First-principles data

We ran r2SCAN+rVV10 in VASP on Bi_4 on clean GaAs(110) (without surface reaction) (remark: this method missed its lab check) and found that its energy of the heaped or upright form less the flat-lying form is 0.76 eV.

When a C atom (in C5H5Zr; bonded to H, 2 C and Zr; one of 5 alike) of the adsorbed product of the step O-H* + (O)2Zr(C5H5)(NMe2)* → (O)3Zr(C5H5)* + HNMe2 (earlier: ZrCp(NMe2)3 binds at O-H and loses NMe2 as HNMe2, then the grafted group loses NMe2 as HNMe2 to another O-H) on OH-terminated m-ZrO$_2$($\bar{1}$11) (4.5 bridging OH nm⁻²) (0.75 nm⁻² coverage) is calculated with r2SCAN ΔSCF on r2SCAN+rVV10 geometries (remark: its lab check passed, but had no case like this; the product may have lower forms), the core-level C 1s binding energy (from the vacuum level of the adsorbate-free surface, calibrated to one measured line) is 289.54 eV.

When the He–vacancy complex in cubic aluminium (space group Fm$\bar{3}$m) (He coordinated by 12 Al) is calculated with PBEsol on rescaled r2SCAN geometries (remark: not checked against measurements), the binding energy of interstitial He to the vacancy (positive if they attract, without zero-point energy) is 2.40 eV and the binding energy of interstitial He to the vacancy (positive if they attract, with zero-point energy from r2SCAN) is 2.41 eV.

When one triplet O2 molecule in a-Al$_2$O$_3$ (TS geometry at one supercell's bottleneck, centred 1.2 Å from the nearest atom of the empty host, with a closest O–Al contact of 2.02 Å) is calculated with r2SCAN+rVV10 (remark: a learned potential made the glass; bonds of the glass change; the search can miss sites where the gas takes an electron or reacts; for the intact gas, which may also react with the glass; what the saddle joins is unconfirmed; the barrier is only a lower bound for its path; the gas is partly an ion, which semilocal DFT favours; some of the gas's spin passes to the glass; a lower path may be missing), the Bader charge of the molecule is -0.61 e, the share of the free molecule's spin that stays on it is 0.70, the bond length in the molecule is 1.307 Å, the largest displacement of an atom of the glass is 1.21 Å, the strain energy of the glass is 4.03 eV and the strain energy that stays once the gas is removed is 0.37 eV.